First-principles data

AgPb5Cl12 in C2/m by r2SCAN+rVV10 shifted to the HSE06 gap → calculated onset above band gap 0.01 eV, onset of direct absorption at 10 per μm 5.08 eV, direct absorption at 589 nm 1.8 per μm, efficiency of an ideal solar cell 0.5 μm thick by direct absorption 23.2 %